Computed values

Q: What does r²SCAN give for an O atom (bonded to 2 Ga and 1 Zn; 3.43 Å from the defect) at an O vacancy (charge +2; the missing O was bonded to 2 Ga and 2 Zn; nearest metals Ga at 2.0 Å, Zn at 2.4 Å, Ga at 2.8 Å, Zn at 2.9 Å and Zn at 3.3 Å) in a-InGaZnO (In:Ga:Zn = 1:4:1) (remark: such values missed their lab check; a learned potential made the glass)?
A: The ¹⁷O quadrupolar coupling constant C_Q is 3.28 MHz and the asymmetry parameter of the nuclear quadrupole interaction is 0.84.

Task: estimate the optB88-vdW on rev-vdW-DF2 geometries result for an ordered monolayer of the sulfonic acid C8H18O3S (R-SO3H → RSO3* + H*, R = octyl, H* on a surface anion) on clean GaN(10-10) surface (molecular coverage 4.06 nm⁻², 2 per periodic cell) (remark: this kind of calculation missed its lab check; such changes were mostly too negative).
Answer: vacuum level shift ΔE_vac on coating, excluding band bending -0.46 eV

Task: estimate the HSE06 result for a tin-vacancy complex (V(C)–Sn(C)) in diamond (C) (charge +1, spin 1/2, about C2h symmetry, nucleus: C with 4 C at 1.51 to 1.55 Å, 1.51 Å from the atom with the most spin, mean of 2 alike).
Answer: ¹³C Fermi contact term a -8.93 MHz, dipolar part of the ¹³C hyperfine interaction, (A∥ − A_iso)/2 0.76 MHz, site spin magnetisation (Voronoi-cell integration) -0.001 electrons, spin-up minus spin-down s occupation in the atom's PAW sphere -0.001 electrons and p-orbital spin population in the atom's PAW sphere -0.004 electrons

Task: estimate the PBEsol result for polar orthorhombic (Pca21) Hf0.5Zr0.5O2 with Ba on 3.12% of the cation sites and compensating vacancies on 1.56% of the O sites ((111) film at -2% biaxial strain, one quasi-random Zr16Hf15BaO63 cell, uniform polarization reversal with the polar and spacer layers swapping roles) (remark: not checked against measurements).
Answer: switching barrier E_b 48.5 meV per formula unit, E_reversed − E_initial (dopants fixed in place) 37.5 meV per formula unit and ½ΔP on switching, c-axis component 51.0 μC/cm²

Task: estimate the r²SCAN result for a Ga atom (bonded to 4 O; 2.81 Å from the defect) at interstitial H (charge -1; as a hydroxyl; nearest metals In at 2.6 Å, In at 2.8 Å, In at 2.8 Å, In at 2.8 Å and Ga at 2.8 Å) in amorphous In-Ga oxide (In:Ga = 2:1) (remark: such values missed their lab check; a learned potential made the glass; metals trap two of the electrons, and in HSE06 such forms are almost never as stable as charge +1; includes a lasting rearrangement of the glass).
Answer: nuclear quadrupole coupling constant C_Q of ⁷¹Ga -8.1 MHz and asymmetry parameter of the nuclear quadrupole interaction 0.66

Task: estimate the LAK on r²SCAN geometries result for an O atom (bonded to 3 In and 1 Zn; 3.40 Å from the defect) at an O vacancy holding two H (charge +2; as one H on metal and a hydroxyl; the missing O was bonded to 3 In; nearest metals In at 1.9 Å, In at 2.2 Å, In at 2.7 Å, In at 3.1 Å and In at 3.3 Å) in amorphous In-Zn oxide (In:Zn = 5:1) (remark: such values missed their lab check; a learned potential made the glass).
Answer: ¹⁷O quadrupolar coupling constant C_Q -2.04 MHz

Task: estimate the HSE06 result for interstitial O near the interface of Al2O3 on cation-terminated In0.5Ga0.5As(001) (6.0 Å into the In0.5Ga0.5As from interface 2, the lower cation-terminated (001) face of In0.5Ga0.5As against Al2O3, bonded to 1 As + 1 Ga + 1 In at charge +2, bonded to 2 Ga + 2 In at charge -2) (remark: one site in one model; one charge is only metastable; its depth differs with its charge; this method missed its lab check).
Answer: E(+1/0) − E_V, with E_V of In0.5Ga0.5As -0.14 eV, conduction band minimum of In0.5Ga0.5As minus the (+1/0) charge transition level 0.66 eV, (+1/0) charge transition level above the VBM of amorphous Al2O3 1.75 eV, separation between the amorphous Al2O3 conduction-band edge and the +1/0 trap level, E_C − E_t 3.69 eV, E(0/-2) − E_V, with E_V of In0.5Ga0.5As 1.08 eV and conduction band minimum of In0.5Ga0.5As minus the (0/-2) charge transition level -0.56 eV

Q: What does RPBE//rev-vdW-DF2 give for CHC(CH)N* → CHCCH* + N* on Co/Si-terminated CoSi2(110) (remark: not checked against measurements)?
A: The energy of reaction with all species adsorbed separately is 1.28 eV.

Task: estimate the rev-vdW-DF2 result for the band of the twist of CH2 bonded to two C (mixed with the twist of CH2 bonded to C and N; the higher in wavenumber of 2 such; one mode per cell) at the reacting site after the step O-H* + SiMe3(NC4H8) → O-SiMe2(NC4H8)* + CH4 on a-SiO2 terminated by OH at an areal density of 4.1 nm⁻² (1.5 nm² surface cell) (remark: such values missed their lab check in r2SCAN+rVV10; one small patch, and a learned potential made the glass; the product may have lower forms).
Answer: harmonic vibrational wavenumber ν̃ 1168 cm-1

Q: What does r²SCAN give for a Ga atom (bonded to 5 O; 3.81 Å from the defect) at an O vacancy (charge +2; the missing O was bonded to 1 In and 2 Ga; nearest metals Ga at 2.3 Å, Ga at 2.4 Å, In at 2.6 Å, Zn at 2.8 Å and Ga at 3.1 Å) in a-InGaZnO (In:Ga:Zn = 2:3:1) (remark: such values missed their lab check; a learned potential made the glass; includes a lasting rearrangement of the glass)?
A: The nuclear quadrupole coupling constant C_Q of ⁷¹Ga is -9.2 MHz and the asymmetry parameter of the nuclear quadrupole interaction is 0.45.

Task: estimate the HSE06 on r²SCAN+rVV10 geometries result for polar orthorhombic (space group No. 29) Hf0.5Zr0.5O2 with La on 6.25% of cation sites, compensating V_O on 1.56% and uncompensated V_O on 1.56% of O sites (cell relaxed to zero stress, single Hf15Zr15La2O62 SQS, all units switched together through Pbcm, oxygen penetrating the cation planes) (remark: an electronic state is unsure).
Answer: computed band gap (at the transition state) 1.19 eV

Task: estimate the RPBE result for C diffusion along the (11-23)[1-100] symmetric tilt grain boundary in hcp Ru (remark: the same calculation in r2SCAN missed its lab check).
Answer: E_seg relative to the most stable bulk Ru site (negative = bound) -1.06 eV

Q: What does HSE06 on r²SCAN+rVV10 geometries give for cubic rocksalt (B1) Zn0.67Mg0.33O doped with indium on 12.5% of the cation sites, charge-balanced by vacancies on 6.25% of the cation sites (0 GPa, Zn23Mg16In6O48 quasirandom supercell, single configuration) (remark: this method missed its lab check)?
A: The computed band gap (counting any defect levels) is 3.12 eV.

Q: What does RPBE on r²SCAN geometries give for vacancy-assisted lanthanum migration in Ru2Al3 intermetallic in #139 (occupying the Ru lattice site, associated with a missing Ru atom) (remark: not checked against measurements; activation energies built on it missed their lab check)?
A: The barrier to migration parallel to the (001) plane is 3.76 eV, the upper limit on the migration energy for diffusion in all three dimensions is 7.63 eV and the energy of the highest solute–vacancy exchange transition state above the lowest-energy solute–vacancy pair is 3.76 eV.

Q: What does r²SCAN give for an In atom (bonded to 6 O; 3.56 Å from the defect) at interstitial H (charge +1; as a hydroxyl; nearest metals In at 2.4 Å, In at 2.6 Å, Ga at 3.0 Å, In at 3.1 Å and In at 3.3 Å) in a-InGaZnO (In:Ga:Zn = 3:2:1) (remark: such values missed their lab check, which had only other elements; a learned potential made the glass)?
A: The ¹¹⁵In quadrupolar coupling constant C_Q is -207 MHz and the asymmetry parameter of the nuclear quadrupole interaction is 0.23.

Task: estimate the PBEsol result for Nd-doped m-ZrO2 (P21/c), 6.25 cat% Nd, with 1.56% compensating O vacancies (lattice-matched to the polar phase's (001) plane under -2% biaxial strain, own minimum-energy orientation, cation disorder from a single Zr30Nd2O63 SQS) (remark: not checked against measurements).
Answer: energy relative to the polar orthorhombic Pca2_1 film -19.0 meV per formula unit

Q: What does LAK on r²SCAN geometries give for a Zn atom (bonded to 4 O; 3.12 Å from the defect) at an O vacancy with one H 3.1 Å away (charge -1; as H on metal; the missing O was bonded to 1 In, 1 Ga and 2 Zn; the metals nearest to the vacant site are In at 1.7 Å, In at 2.1 Å, Zn at 2.2 Å, Ga at 2.7 Å and Zn at 3.2 Å) in amorphous In-Ga-Zn oxide (In:Ga:Zn = 1:1:2) (remark: such values missed their lab check; a learned potential made the glass; metals trap two of the electrons, and in HSE06 such forms are almost never as stable as charge +1; includes a lasting rearrangement of the glass)?
A: The ⁶⁷Zn NQCC (C_Q) is -16.2 MHz.

Q: What does r²SCAN give for an O atom (bonded to 3 Ga; to 2 Ga without the defect; 3.78 Å from the defect) at an O vacancy (charge +2; the missing O was bonded to 3 Ga; nearest metals Ga at 2.3 Å, Ga at 2.3 Å, Ga at 2.5 Å, Ga at 3.1 Å and Ga at 3.1 Å) in a-Ga2O3 (remark: such values missed their lab check; a learned potential made the glass)?
A: The ¹⁷O quadrupolar coupling constant C_Q is 5.12 MHz and the asymmetry parameter of the nuclear quadrupole interaction is 0.86.

Q: What does r²SCAN+rVV10 give for the band of the antisymmetric N-H stretch of weakly hydrogen-bonded NH2 bonded to Si (the lower in wavenumber of 2 such; 2 modes per cell) at the reacting site after the step N-H* + HfI4 → N-HfI3* + HI on β-Si3N4(0001) surface terminated with 6.0 NH2 and 6.0 NH per nm² (1.5 nm² surface cell) (remark: such values missed their lab check in r2SCAN+rVV10; the product may have lower forms; rough for a hydrogen-bonded group)?
A: The anharmonic vibrational frequency in the Morse approximation is 3411 cm-1.

Q: What does r²SCAN+rVV10 give for the band of the antisymmetric deformation of CH3 bonded to N (3 modes per cell) at the reacting site after the step SiMe3(NMe2) → SiMe3* + NMe2* on bare InAs(110) (1.6 nm² surface cell) (remark: not checked against measurements; the product may have lower forms)?
A: The infrared intensity I_⊥ (per cell, field perpendicular to the surface plane) is 2.9 km/mol.

Task: estimate the PBEsol on HSE06 geometries result for Y on Hf's site (charge +1; 1.0 Å into the monoclinic HfO2 from the interface; nearest its centre are Y at 0.0 Å, O at 2.1 Å and O at 2.2 Å) in a stack of monoclinic HfO2(001) film on an amorphous SiO2 substrate (remark: atoms' shifts narrowly missed their lab check; one small model of the interface).
Answer: initial-state O 1s XPS shift produced by the defect at a single atomic site 2.1 Å from its center -0.39 eV, initial-state O 1s XPS shift produced by the defect at a single atomic site 2.2 Å from its center 0.02 eV, initial-state contribution to the defect-induced O 1s binding-energy shift ΔE_B of an individual atom 2.3 Å from the defect center (algebraically lower of 2 distinct shifts at that distance) 0.06 eV, defect-induced O 1s core-level binding energy shift (initial-state approximation, single atom at 2.3 Å from the defect centre, higher-valued of 2 groups there) 0.13 eV, initial-state contribution to the defect-induced O 1s binding-energy shift ΔE_B of an individual atom 2.4 Å from the defect center (algebraically lower of 2 distinct shifts at that distance) 0.25 eV and defect-induced O 1s core-level binding energy shift (initial-state approximation, single atom at 2.4 Å from the defect centre, higher-valued of 2 groups there) 2.92 eV

Q: What does r²SCAN+rVV10 give for wurtzite-structure AlN containing 8.33 at.% zinc and 8.33 at.% hafnium relative to total cations (ε = -1% (biaxial), (0001) film, Al40Zn4Hf4N48 SQS supercell, collective wurtzite-to-wurtzite inversion via the layered-hexagonal geometry) (remark: not checked against measurements)?
A: The switching barrier E_b is 430.8 meV per formula unit, the E_reversed − E_initial (dopants fixed in place) is 3.3 meV per formula unit and the ½ΔP on switching, c-axis component is 131.0 μC/cm².

Task: estimate the HSE06 result for Ag on Ge's site in cristobalite-like GeSe2 in I-42d (remark: this charge state isn't settled).
Answer: nearest-neighbour Ag–Se distance, charge state +3 2.70 Å, magnitude of the Ag displacement from its lattice site for defect charge +3 1.71 Å, nearest-neighbour Ag–Se distance, charge state +2 2.59 Å, magnitude of the Ag displacement from its lattice site for defect charge +2 1.89 Å, nearest-neighbour Ag–Se distance, charge state +1 2.53 Å and magnitude of the Ag displacement from its lattice site for defect charge +1 1.88 Å

Task: estimate the DD-r²SCAN result for Y on Si's site in 4H-SiC in P63mc (on the quasi-cubic site of Si, net spin 0 μB at charge +1 and 1 μB at charge 0) (remark: the spin is unsure; may be a broken-symmetry spin state; the carrier changes its orbital on the way; such barriers missed their lab check, and real ones can be far lower).
Answer: classical thermal barrier for hole capture from the 1D configuration-coordinate model, starting charge state 0 0.00 eV and hole capture barrier from Marcus theory (initial charge state 0) 0.00 eV